{"formula": "Lu3Ru3GeAs2", "sg": "P-62m", "xc": "r2SCAN", "intrinsic resistivity at 300 K [μΩ·cm]": 14}
{"formula": "Zr3Tl4", "sg": "P4/mbm", "xc": "r2SCAN", "current spin polarization P (majority minus minority) [%]": 0.0, "ωp,min over all directions [eV]": 2.10, "max. eigenvalue of the ωp tensor [eV]": 2.73, "ρ × λ [10⁻¹⁶ Ω m²]": 28.5, "ρ0λ along the optimal transport axis [10⁻¹⁶ Ω m²]": 23.2, "ρλ figure of merit along the least favorable axis [10⁻¹⁶ Ω m²]": 32.3}
{"formula": "LiBe2F5", "sg": "P2_1", "xc": "r2SCAN, of the electrons alone, at long wavelengths", "refr. index": 1.338, "birefringence": 0.001}
{"formula": "Li4Pb7", "sg": "Immm", "xc": "PBE", "net magnetization [μ_B/atom]": 0.0}
{"formula": "Li2HgAl", "sg": "F-43m", "xc": "PBEsol with the coupling to phonons", "γ [mJ/(mol K²)]": 3.02}
{"formula": "Li2PtTe", "sg": "F-43m", "xc": "r2SCAN+rVV10", "energy width of the hyperbolic regime [eV]": 0.00, "CIELAB chroma C*ab": 3, "L* colour parameter": 65, "a*": -2, "CIELAB yellow-blue coordinate b*": -2, "smallest principal plasma frequency ħω_p [eV]": 2.02}
{"formula": "YbNi2P2", "sg": "I4/mmm", "xc": "PBEsol", "minimum eigenvalue of the electron-phonon resistivity tensor ρe-ph at 300 K [μΩ·cm]": 6.92, "resistivity anisotropy ρ_max/ρ_min": 1.90, "electron-phonon resistivity at 77 K in the Ziman approximation [μΩ·cm]": 1.29, "phonon-limited TCR at 300 K [% per K]": 0.38, "electron mean free time in the Drude model at 300 K [fs]": 27.1, "unscreened plasma energy ħω_p calculated with the PBEsol functional [eV]": 4.22}
{"formula": "CuAuGa8", "sg": "Cmmm", "xc": "r2SCAN", "net magnetization [μ_B/atom]": 0.0}
{"formula": "Ge(NH3)F2", "sg": "Cm", "xc": "HSE06+D3", "formation energy per atom [eV atom⁻¹]": -1.2}
{"formula": "Ge(NH2)2", "sg": "C2/c", "xc": "r2SCAN+rVV10", "formation energy per atom [eV atom⁻¹]": -0.2}
{"formula": "K2HgO2", "sg": "I4/mmm", "xc": "r2SCAN", "crystallographic density Dx [g cm⁻³]": 4.86, "E_compound − E_competing phases [meV/atom]": -239, "crystal binding energy relative to isolated atoms [eV atom⁻¹]": 2.77}
{"formula": "CaAg2", "sg": "Fd-3m", "xc": "r2SCAN", "minimum over directions of the r2SCAN phonon-limited resistivity ρ at 300 K [μΩ·cm]": 12.80, "resistivity anisotropy ρ_max/ρ_min (r2SCAN)": 1, "Ziman resistivity ρe-ph at T = 77 K (r²SCAN) [μΩ·cm]": 2.66, "temperature coefficient of resistivity (TCR) due to electron-phonon scattering at 300 K, calculated with r2SCAN [% per K]": 0.344, "τ_Drude (300 K, r2SCAN) [fs]": 14.0, "plasma energy ħω_p (r2SCAN) [eV]": 5.22}
{"formula": "Hg7Sb2", "sg": "R-3", "xc": "r2SCAN+rVV10", "mean atomic volume [Å^3/atom]": 26}
{"formula": "La2RuCuH2", "sg": "R3m", "xc": "r2SCAN", "current spin polarization P (majority minus minority) [%]": 0.0, "ωp,min over all directions [eV]": 2.37, "max. eigenvalue of the ωp tensor [eV]": 2.74, "ρ × λ [10⁻¹⁶ Ω m²]": 29.7, "ρ0λ along the optimal transport axis [10⁻¹⁶ Ω m²]": 24.6, "ρλ figure of merit along the least favorable axis [10⁻¹⁶ Ω m²]": 33.2}
{"formula": "Rb2HfP2", "sg": "Ibam", "xc": "r2SCAN", "crystallographic density Dx [g cm⁻³]": 3.99, "E_compound − E_competing phases [meV/atom]": -38, "crystal binding energy relative to isolated atoms [eV atom⁻¹]": 3.78}
{"formula": "Ba2ZrTiS6", "sg": "P2_1/c", "xc": "HSE06", "theoretical lowest direct bandgap [eV]": 1.21}